Calculated properties

| compound | space group | method | softest optical mode frequency at q = 0 (negative if unstable) [1/cm] |
|---|---|---|---|
| Ta2Nb3CN4 | I4/mmm | PET-OMat-S (machine-learned potential) | 58.14 |
| Al1 Ga1 Ni1 Ru1 | P4mm, tetragonal | PET-OMat-S (machine-learned potential) | 140.3 |
| C2 Si1 Zr1 | R3m, rhombohedral | PET-OMat-S (machine-learned potential) | 137.7 |
| Cr2 N2 Nb1 W1 | P4/nmm, tetragonal | PBE | 43.73 |
| Mo1 Ni1 Pt1 | Imm2, orthorhombic | PET-OMat-S (machine-learned potential) | 130.0 |
| Cu3 Ni2 | C2/m, monoclinic | MACE-MPA-0 (machine-learned potential) | 157.3 |
| ordered Mg0.6Zn0.4O | C2/m, monoclinic | rigid-ion Morse (force field) | 147.4 |
| TeSe5 | C2 | PBEsol | 60.46 |
| As1 Ga1 Ni2 | Pmn2_1, orthorhombic | PET-OMat-S (machine-learned potential) | 95.68 |
| Al2 Co1 Cu1 | Pmn2_1, orthorhombic | PET-OMat-S (machine-learned potential) | 96.50 |
| ZrSnS4 | P2/m | PET-OMat-S+D3(BJ) (machine-learned potential) | 50.03 |
| Cu5Al | C2/m | EAM (force field) | 93.65 |
| Hf2VC3 | C2/m | PET-OMat-S (machine-learned potential) | 104.4 |
| W2MoSi6 | Immm | SevenNet-0 (machine-learned potential) | 77.02 |
| Ir1 O4 W1 | Cmmm, orthorhombic | PBEsol | 114.0 |
| ordered Hf0.8Zr0.2Se2 | C2/m, monoclinic | MACE-MPA-0+D3(BJ) (machine-learned potential) | 49.00 |